1. KLaPdO3 in C2/m, (100)-oriented surface, 13.0 Å thick: DFT (PBE) surface formation energy 0.50 J/m²
2. CaPd2Si2 in I4/mmm, (100) surface, 6.2 Å film: MACE-MPA-0 (machine-learned potential) surface formation energy 1.01 J/m²